We ran transition-state theory with Eckart tunneling on PBE0-D3(BJ)//ωB97X-D3(BJ) on the gas-phase reaction HfCpCl3 + C6H5OH → Hf(OC6H5)Cl3 + CpH (second reactant: a molecular model of a phenolic hydroxyl; surface modeled: an oxidised carbon mask, or a resist) (remark: not checked against measurements) and found that its log10 of the rate constant in cm³ molecule⁻¹ s⁻¹ (100 °C, high-pressure limit) is -25.9, its log10 of the rate constant in cm³ molecule⁻¹ s⁻¹ (200 °C, high-pressure limit) is -23.9, its log10 of the rate constant in cm³ molecule⁻¹ s⁻¹ (300 °C, high-pressure limit) is -22.5 and its log10 of the rate constant in cm³ molecule⁻¹ s⁻¹ (400 °C, high-pressure limit) is -21.5. We ran transition-state theory with Eckart tunneling on CCSD(T)//ωB97X-D3(BJ) on the gas-phase reaction NH3 + Si(CH3)(OSiH3)3 → CH4 + Si(NH2)(OSiH3)3 (second reactant: a molecular model of a methyl; surface modeled: a low-k organosilicate) (remark: not checked against measurements) and found that its log10 of the rate constant in cm³ molecule⁻¹ s⁻¹ (100 °C, high-pressure limit) is -43.3, its log10 of the rate constant in cm³ molecule⁻¹ s⁻¹ (200 °C, high-pressure limit) is -37.0, its log10 of the rate constant in cm³ molecule⁻¹ s⁻¹ (300 °C, high-pressure limit) is -32.9 and its log10 of the rate constant in cm³ molecule⁻¹ s⁻¹ (400 °C, high-pressure limit) is -29.9. We ran transition-state theory with Eckart tunneling on r2SCAN-D4//ωB97X-D3(BJ) on the gas-phase oxidative addition Co(CO)3 + Si2H6 → Co(SiH3)2(CO)3 (remark: the same calculation in ωB97M-V missed its lab check on rates; overstated, as the saddle lies below the reactants; may be far slower at low pressure) and found that its log10 of the rate constant in cm³ molecule⁻¹ s⁻¹ (100 °C, high-pressure limit) is -9.5, its log10 of the rate constant in cm³ molecule⁻¹ s⁻¹ (200 °C, high-pressure limit) is -9.8, its log10 of the rate constant in cm³ molecule⁻¹ s⁻¹ (300 °C, high-pressure limit) is -10.4 and its log10 of the rate constant in cm³ molecule⁻¹ s⁻¹ (400 °C, high-pressure limit) is -10.9. When the gas-phase reaction Zr(N(CH3)2)4 + Si(NH2)4 → Zr(NHSi(NH2)3)(N(CH3)2)3 + HN(CH3)2 (second reactant: a molecular model of an amino group; surface modeled: silicon nitride) is calculated with transition-state theory with Eckart tunneling on ωB97M-V//ωB97X-D3(BJ) (remark: not checked against measurements; another of the model's groups binds in the highest saddle, which may lie too low; overstated, as the saddle lies below the reactants), the log10 of the rate constant in cm³ molecule⁻¹ s⁻¹ (100 °C, high-pressure limit) is -13.7, the log10 of the rate constant in cm³ molecule⁻¹ s⁻¹ (200 °C, high-pressure limit) is -14.2, the log10 of the rate constant in cm³ molecule⁻¹ s⁻¹ (300 °C, high-pressure limit) is -14.5 and the log10 of the rate constant in cm³ molecule⁻¹ s⁻¹ (400 °C, high-pressure limit) is -14.7. We ran transition-state theory with Eckart tunneling on CCSD(T)//ωB97X-D3(BJ) on the gas-phase protolysis SiF4 + HI → SiF3I + HF (remark: the same calculation in ωB97M-V missed its lab check on rates; its basis overbinds saddles with such heavy atoms, so the barrier is probably too low) and found that its log10 of the rate constant in cm³ molecule⁻¹ s⁻¹ (100 °C, high-pressure limit) is -39.6, its log10 of the rate constant in cm³ molecule⁻¹ s⁻¹ (200 °C, high-pressure limit) is -33.8, its log10 of the rate constant in cm³ molecule⁻¹ s⁻¹ (300 °C, high-pressure limit) is -30.0 and its log10 of the rate constant in cm³ molecule⁻¹ s⁻¹ (400 °C, high-pressure limit) is -27.3. We ran transition-state theory with Eckart tunneling on ωB97M-V//ωB97X-D3(BJ) on the vapor-phase conversion of PtCl2(CO)2 into Pt(SiH2Cl)Cl3(CO)2 via SiH2Cl2 oxidative addition (remark: this method missed its lab check on rates; part of the path wasn't followed, so the barrier may be higher; may be far slower at low pressure) and found that its log10 of the rate constant in cm³ molecule⁻¹ s⁻¹ (100 °C, high-pressure limit) is -41.8, its log10 of the rate constant in cm³ molecule⁻¹ s⁻¹ (200 °C, high-pressure limit) is -36.1, its log10 of the rate constant in cm³ molecule⁻¹ s⁻¹ (300 °C, high-pressure limit) is -32.4 and its log10 of the rate constant in cm³ molecule⁻¹ s⁻¹ (400 °C, high-pressure limit) is -29.8. When the gas-phase reaction MoOF4 + SiF(OSiH3)3 → Mo(OSi(OSiH3)3)F5 (second reactant: a molecular model of a fluoride; surface modeled: silica) is calculated with transition-state theory with Eckart tunneling on r2SCAN-D4//ωB97X-D3(BJ) (ωB97X-V for some structures) (remark: not checked against measurements), the log10 of the rate constant in cm³ molecule⁻¹ s⁻¹ (100 °C, high-pressure limit) is -30.7, the log10 of the rate constant in cm³ molecule⁻¹ s⁻¹ (200 °C, high-pressure limit) is -27.5, the log10 of the rate constant in cm³ molecule⁻¹ s⁻¹ (300 °C, high-pressure limit) is -25.5 and the log10 of the rate constant in cm³ molecule⁻¹ s⁻¹ (400 °C, high-pressure limit) is -24.0. When gas-phase ligand exchange between WF$_6$ and SiH(CH$_3$)$_3$ to form WHF$_5$ and SiF(CH$_3$)$_3$ is calculated with transition-state theory with Eckart tunneling on ωB97M-V//ωB97X-D3(BJ) (remark: not checked against measurements; part of the path wasn't followed, so the barrier may be higher), the log10 of the rate constant in cm³ molecule⁻¹ s⁻¹ (100 °C, high-pressure limit) is -25.8, the log10 of the rate constant in cm³ molecule⁻¹ s⁻¹ (200 °C, high-pressure limit) is -23.3, the log10 of the rate constant in cm³ molecule⁻¹ s⁻¹ (300 °C, high-pressure limit) is -21.7 and the log10 of the rate constant in cm³ molecule⁻¹ s⁻¹ (400 °C, high-pressure limit) is -20.6.